We ran PET-OMAD-S (machine-learned potential) on ZrHfCSe in P-6m2, hexagonal and found that its average volume per atom is 15.7 A^3/atom.